MACE-MPA-0 (machine-learned potential) predicts that W2MoSi6 (C2/m) (-1% biaxial strain in the (010) plane) (remark: without LO-TO splitting) has a highest phonon wavenumber at q = 0 (without LO–TO splitting) of 411 1/cm. PET-OMAD-S (machine-learned potential) gives Na4MgAg (I422) (remark: without LO-TO splitting) a highest phonon wavenumber at q = 0 (without LO–TO splitting) of 224 1/cm.